Calculated properties

The band of the symmetric Ru-O stretch of O bonded to three Ru (mixed with the motion of the slab's own bonds; 4 modes per cell) on Ru(0001), with a quarter layer of O in hcp hollows (2×2) (cell area 1.0 nm²) was studied in GGA-PBEsol, where its bond length averaged over the stretching bonds equals 1.995 angstrom.
Within GGA-PBEsol, the band of the O-H stretch of weakly hydrogen-bonded OH bonded to Si (one mode per cell) at the reacting site before the step O-H* + InMe3 → O-InMe2* + CH4 on α-cristobalite SiO2(101) surface with 4.9 single silanol groups per nm² (cell area 1.6 nm²) (remark: not checked against measurements) is found to have a surface-normal component of the infrared intensity per cell of 15 km/mol.
O_i in a melt-quenched a-InGaZnO4 model, dT/dt = -270 K/ps during the quench (at a site where it rests at charge 0 as a peroxide ion, with O bonded to In at 2.16 Å, In at 2.19 Å, Zn at 2.37 Å, and O bonded to Zn at 1.96 Å, Zn at 2.06 Å) was studied in HSE (remark: a learned potential made the glass; not checked against measurements, and a related check on crystals missed; a single hole may be bound too weakly; one site in one model; a lower form of another sort isn't counted), where its effective two-electron correlation energy (U_eff) equals -0.99 eV.
an isolated slab with 6 metal-atom layers built from bulk ferroelectric Pca21 HfO2 in the (100) orientation (polarization along c, NH3 adsorbed on both sides, 2 per side per 25 Å² surface cell) was studied in r²SCAN+rVV10 (remark: not checked against measurements; it may have no barrier to the lower form; only metastable), where its interlayer spacing between cation layers 1 and 2 (numbered from the surface, averaged over both faces) equals 2.626 angstrom, its interlayer spacing between cation layers 2 and 3 (numbered from the surface, averaged over both faces) equals 2.620 angstrom and its interlayer spacing between cation layers 3 and 4 (numbered from the surface, averaged over both faces) equals 2.618 angstrom.
the reaction 1/2 [RhCl(PF3)2]2(g) + 1/3 NH3(g) → Rh(s) + 2 PF3(g) + 1/6 N2(g) + HCl(g) was studied in CCSD(T) with measured sublimation enthalpies, where its change in enthalpy on reaction, ΔH, at 298 K equals 1.09 eV.